DFT results

Ta11W [Cmmm], (010) surface, 20.8 Å film / HISS / theoretical VBM–CBM gap 0.00 eV
MgLa2HfO6(11-20) [R-3, rhombohedral], 11.4 Å thick layer / DFT-r2SCAN / valence band maximum below the vacuum level 6.05 eV
Ti3Ge [Pm-3n, cubic], Sb_Ge, on 1 of 8 sublattice sites / HSEsol / mean density of states in a window of roughly ±0.4 eV centred on E_F 0.990 states/eV per atom
As2Se5 [Fdd2], P substituting for As, 1 in 12 / DFT-PBEsol (remark: doubtful: the cells may differ in a second way, such as a distortion that only some of them made, so their differences needn't come from the stated change) / lattice parameter a 11.78 angstrom / b lattice parameter 28.35 angstrom / unit-cell parameter c 5.786 angstrom / per-atom volume change ΔV/V_0 -6.529 %
PtAu4Ag [Cmc2_1, orthorhombic], Ag_Au^× (next to 3 Ag, 7 Au and 2 Pt), 36 atoms per supercell / DFT-r2SCAN / mean density of states in a window of roughly ±0.4 eV centred on E_F 0.331 states/eV per atom
Ba2AgCu(11-20) [R3m, rhombohedral], 9.2 Å thick layer / DFT-r2SCAN / avg. NN distance r_NN 2.952 angstrom / slab thickness between the outermost nuclei 6.884 angstrom / smallest interatomic separation 2.591 angstrom
awaruite (Ni3Fe), Ge_Fe, on 1 of 8 sublattice sites / DFT-PBEsol / mean density of states in a window of roughly ±0.4 eV centred on E_F 0.864 states/eV per atom / spin polarization P close to the Fermi level -54.03 % / net spin magnetization integrated over the cell 33.4 Bohr magnetons / largest atomic spin magnetic moment 2.879 Bohr magnetons
Ti3MoRh2 [P4/mmm, tetragonal] / DFT-PBEsol / mean density of states in a window of roughly ±0.2 eV centred on E_F 0.707 states/eV per atom / Hill shear modulus 59.80 GPa / VRH-averaged elastic modulus E 163.2 GPa / elastic stiffness coefficient c11 276.5 GPa / elastic stiffness coefficient c12 195.7 GPa / elastic stiffness coefficient c13 130.8 GPa
AgZn2GaTe4 [Pm, monoclinic] / DFT-PBEsol / Hill shear modulus 17.56 GPa / VRH-averaged elastic modulus E 46.89 GPa / highest zone-center phonon frequency of the computed cell 214.3 cm⁻¹ / ν_H 0.335 / polycrystalline P-wave velocity 3.480 km/s / transverse elastic wave velocity in the polycrystal 1.734 km/s
Ag2InSe2S [Cc], Ga substituting for In, 1 in 6 / DFT-r2SCAN / lattice parameter a 7.205 angstrom / b lattice parameter 12.63 angstrom / unit-cell parameter c 7.135 angstrom / mean dopant-site bond length (CN = 4) 2.392 angstrom / per-atom volume change ΔV/V_0 -1.306 %
Sc3Cu3SiGe2(10-10) [P-62m, hexagonal], 11.1 Å thick layer / DFT (LDA) / mean density of states in a window of roughly ±0.2 eV centred on E_F 0.328 states/eV per atom
Hf2Ta5C7 [R-3m, rhombohedral], B_C (site 4 of 4), 14.3% B substitution / DFT-r2SCAN / mean density of states in a window of roughly ±0.4 eV centred on E_F 0.264 states/eV per atom
CaCrF5 [C2/c, monoclinic], O_F (site 2 of 3), on 1 of 20 sublattice sites / DFT-r2SCAN / lattice parameter a 8.956 angstrom / b lattice parameter 6.432 angstrom / unit-cell parameter c 7.531 angstrom / d_avg (doped site to nearest atom) 1.665 angstrom / per-atom volume change ΔV/V_0 -0.357 %
Ga5AlSn [P4/mmm, tetragonal], Ga_Sn^×, 28-site supercell, all Δμ = 0 relative to the elemental phases / DFT-PBEsol / defect formation energy 0.10 eV
PdCuBr6 [C2/m] / HSE06+D3(BJ) / largest atomic spin magnetic moment 0.564 Bohr magnetons
Mn4ZnGaC2 [P-6m2, hexagonal], Mn_Ga^×, 32 atoms per supercell / DFT-r2SCAN (remark: doubtful) / largest atomic spin magnetic moment 3.957 Bohr magnetons
TiNbNi2Zn2, slab model of the (10-10) surface, ~15 Å thick, outermost Ni replaced by Pd / DFT-PBEsol / avg. NN distance r_NN 2.482 angstrom / geometric thickness (center to center of the outermost atoms) 13.73 angstrom / shortest interatomic distance between a substituted site and the remainder of the film 2.519 angstrom
MoAl [Fd-3m, cubic], Zn_Al, on 1 of 16 sublattice sites / r2SCAN+SOC / substitution energy E_sub 0.86 eV
SmSF [P4/nmm, tetragonal] / DFT-HSE06 / magnetic moment 1.67 μB/atom
In4Sb3Se [I-42m, tetragonal], V_Se^×, 32-site supercell, all Δμ = 0 relative to the elemental phases / SevenNet-0 (machine-learned potential) / defect formation energy 1.85 eV
Ga3Bi [P4mm, tetragonal] / mBEEF / mean density of states in a window of roughly ±0.4 eV centred on E_F 0.433 states/eV per atom
Ag2In2SiS6 [Cc], Ga substituting for Si, 1 in 4 / r2SCAN+D3(BJ)-ATM (remark: doubtful: it includes the strain energy of another functional's geometry) / substitution energy E_sub 1.35 eV
Ni9Zn2Sb [P4/mmm, tetragonal], P_Sb, on 1 of 4 sublattice sites / optPBE-vdW / mean density of states in a window of roughly ±0.4 eV centred on E_F 1.047 states/eV per atom / spin polarization P close to the Fermi level -26.09 % / net spin magnetization integrated over the cell 9.089 Bohr magnetons / largest atomic spin magnetic moment 0.403 Bohr magnetons
Nb2TiSiC4 [P3m1], V substituting for Nb (site 2 of 2), 1 in 8 / DFT-HSE06 (remark: doubtful: it includes the strain energy of another functional's geometry) / substitution energy E_sub -0.14 eV